First-principles data

With HSE06+D3, we obtain for CaClI [C2/m] (at 1.5 gigapascals) (remark: without LO-TO splitting) a maximum zone-center phonon frequency (no LO-TO splitting) of 251 cm-1.
With DFT-r2SCAN, we obtain for Sr₂OIBr [Ima2] (-1.5% isotropic strain within the (100) plane) an average volume per atom of 29.6 Å3/atom.
With MN15, we obtain for insoluble anhydrite (calcium sulfate) a calculated lowest direct bandgap of 10.31 eV.
With DFT-PBEsol, we obtain for SnIrHf [F-43m] (remark: without LO-TO splitting) a maximum zone-center phonon frequency (no LO-TO splitting) of 159 cm-1.
With PET-OMAD-S (machine-learned potential), we obtain for MgYCu2 [P63/mmc] an incompressibility of 74 GPa.
Calculations on AlAg₆Cd [P4/mmm] with DFT-PBEsol yield an average volume per atom of 16.8 Å3/atom.
Calculations on FeRuSc₂ [P4/mmm] with DFT-PBEsol yield a net spin moment of 0.31 μ_B/atom.
Calculations on Pb2AlTaO6 [Fm-3m] (-3% biaxial strain in the (001) plane) with DFT-HSE06 yield a calculated bandgap energy of 3.43 eV.
Calculations on ZnHf₂N [Cmcm] with DFT-r2SCAN yield an a-axis length of 3.223 angstrom, a b of 16.98 angstrom, a c lattice constant of 4.375 angstrom, a density ρ of 12.11 g/cc and an average nearest-neighbor distance of 2.294 angstrom.
With DFT-r2SCAN, we obtain for SnAg₂MnTe₄ [I-42m] a ΔH_f of -0.27 eV/atom.
With DFT-PBEsol, we obtain for MgSrTe₂ [R-3m] an electron effective mass m* of 0.36 mₑ.
Calculations on Ti2Ag4Ni2B [I4/mmm] with DFT-PBEsol yield a net spin moment of 0.37 μ_B/atom.
Calculations on Cu2Al3 [P-3m1] with PBEsol+SOC yield a density of electronic states g(E) within roughly 0.4 eV on either side of the Fermi level of 0.258 states/eV per atom.
Calculations on CdFr₂H₄ [I4/mmm] (strained +5.4% in shear between [001] and [110]) with DFT-PBEsol (remark: doubtful: two programs disagree under PBEsol) yield a lowest zone-center optical phonon frequency (negative if imaginary) of -59.13 cm-1.
Calculations on Ir₂TaTi [Pm] with SG4 yield an average volume per atom of 15.4 Å3/atom.
Calculations on PtScMg [Cmcm] (-3% isotropic strain within the (001) plane) with rev-vdW-DF2 yield a calculated bandgap energy of 0.00 eV.